Simulation summary

Compound  System  Theory  Remark  Result
MoO₂(OH)₂(H₂O) + C₂H₄O₂ = MoO₂(C₂H₃O₂)(OH)(H₂O)₂ (aqueous)  ligand, in any protonation state: acetate  PBE0-D3(BJ)/SMD//B3LYP-D4 with no outer waters  not checked against measurements, and ωB97M-V/SMD's mean absolute error on binding constants is 8.1 log units  common logarithm of the reaction equilibrium constant at 25 °C -2.2
4H-carborundum  interstitial N (Nᵢ), under the most favourable growth conditions for the dopant, Δμ_N = -1.79 eV relative to the elemental phase  r2SCAN with HSE06 band edges  a lower state may be missing; not checked against measurements  formation energy in the +2 charge state with the Fermi level at the valence band maximum 4.45 eV; formation energy in the +1 charge state with the Fermi level at the valence band maximum 4.74 eV; formation energy in the 0 charge state with the Fermi level at the valence band maximum 5.74 eV; formation energy in the -1 charge state with the Fermi level at the valence band maximum 7.98 eV; midgap formation energy 5.74 eV